With r²SCAN, we obtain for interstitial O paired with Ti substituting for Ru in Ru in P6$_{3}$/mmc (supercell of 96 sites, d$_{pair}$ = 1.86 Å, no host neighbors in common, CN(O–Ru) = 3) a shortest O-Ru distance of 1.88 Å.